Computed values

At the DFT (r2SCAN) level, LiRuZn₂ [Fm-3m, no. 225] (constrained to the ScRuZn₂ lattice) (remark: doubtful) shows a density of states N(E) averaged over approximately E_F ± 0.2 eV of 0.526 states/eV per atom.

At the DFT (r2SCAN) level, SnC₃ [P-4m2, no. 115] (under uniaxial strain of -1.6% in the [001] direction) shows a calculated minimum direct band gap of 0.653 eV.

According to PET-OMat-S (machine-learned potential), Ni₄AuCuSn₂ [R-3m, no. 166] has a formation energy from the elements of -0.1 eV atom⁻¹.

As measured, MgSiO3 (enstatite, Pbca) has a band gap of 8.8 eV (300 K, normal-incidence specular reflectance). At the HSE06@PBE level, MgSiO3 [C2/m] shows a calculated bandgap of 6.5 eV.

In experiments on unstrained TiO2 (rutile, P42/mnm), the smallest direct gap is 3.2 eV. According to GFN1-xTB (tight binding), rutile (titania) (ε = +2% along [001], all other strain components zero) has a calculated minimum direct band gap of 1.461 eV.

According to WC, AuCuBr₂ [R3m, no. 160] (1.5 GPa) has a calculated bandgap of 0.0 eV.

At the DFT (r2SCAN) level, PbSnSTe [P4/mmm, no. 123] (3 GPa) shows a calculated bandgap of 0.0 eV.

At the DFT (r2SCAN) level, ordered W₀.₆Mo₀.₄Si₂ [C2/m, no. 12] shows a density of states N(E) averaged over approximately E_F ± 0.4 eV of 0.098 states/eV per atom.

At the MACE-MPA-0 (machine-learned potential) level, LuBiAl2O6 [Fm-3m] shows a volume of 10 Å^3/atom.

At the DFT (PBEsol) level, HfTe [P-6m2, no. 187] shows a density of states N(E) averaged over approximately E_F ± 0.2 eV of 0.125 states/eV per atom.

Experiment gives Si0.5Ge0.5 (alloy, amorphous) an optical gap of 1.45 eV (film, hydrogenated a-Si,Ge:H, about 50 at.% Ge, glow discharge, Tauc plot). At the HSE06@PBE level, SiGe [Ama2] shows a calculated bandgap of 1.0 eV.

According to DFT (PBEsol), Al2PAs [P3m1] (-4.5% biaxial strain in the (11-20) plane) has a hole effective mass m_h* harmonically averaged over directions of 0.393 m_e, an E(ε) − E(0) of 41.00 meV atom⁻¹ and an average in-plane stress (tensile positive) of -6.360 GPa.

According to DFT (PBE), Co₂Cu [I4/mcm, no. 140] (6 GPa) has a volume of 12 Å^3/atom.

At the DFT (PBE) level, indium(III) antimonide [Pmmn, no. 59] (under uniaxial strain of -3% in the [010] direction) shows a maximum distance from Sb to its first-shell neighbors of 3.643 Å and an average lateral strain of 1.777 %.

According to SevenNet-0 (machine-learned potential), PbZnSeTe [R3m, no. 160] has a lowest optical phonon frequency at Γ (imaginary shown as negative) of 27.36 cm⁻¹.

According to DFT (PBE), barium orthotitanate [I4/mmm, no. 139] (constrained to the Ba₂HfO₄ lattice) has a nearest-neighbor distance averaged over all atoms of 2.255 Å and a mean bond length between the Ti site and its 6 nearest neighbours of 2.055 Å.

According to DFT (PBE), Ta₄CoAl₇ [Imm2, no. 44] has a calculated bandgap of 0.0 eV.

Measurements on unstrained SnO (P4/nmm) find a smallest direct gap of 2.27 eV. According to DFT (LDA), tetragonal stannous oxide ((001)-plane biaxial strain: +3%, cell clamped out of plane) has a calculated minimum direct band gap of 1.890 eV.

At the DFT (r2SCAN) level, Cr₂OSI₂ [Pmm2, no. 25] (3 GPa) shows a largest single-site spin moment (m_max) of 3.084 Bohr magnetons.

According to PBE+D3(BJ), InBNSb [R3m, no. 160] has a formation energy from the elements of 0.1 eV atom⁻¹.

According to DFT (PBEsol), InGaPAs [P3m1, no. 156] (2 GPa) has a calculated bandgap of 0.0 eV.

At the PET-OMAD-S (machine-learned potential) level, Ti₃Ni₄ [R-3, no. 148] (under +2.25% shear between [11-20] and [1-100]) shows an E(ε) − E(0) of 0.786 meV atom⁻¹ and a stress in shear of 0.888 GPa.

At the PBE+D3(BJ) level, CdSn₅O₆ [Pmm2, no. 25] (biaxial ε_∥ = -1.5%, (001) plane) shows an E(ε) − E(0) of 3.896 meV atom⁻¹ and an average in-plane stress (tensile positive) of -2.409 GPa.

In experiments on AlAs (F-43m), the smallest direct gap is 2.95 eV (zincblende, 300 K). At the GW (G₀W₀@PBE) level, aluminum arsenide shows a calculated minimum direct band gap of 2.699 eV.